DFT results

NbCu3S2Te2 (space group Cmm2, #35) by DFT-PBEsol => ΔHf -0.44 eV/atom
CrN (space group P-6m2) by WC => density of states within about 0.2 eV of the Fermi energy 0.669 states/eV per atom, average vF 3.481 10⁵ m/s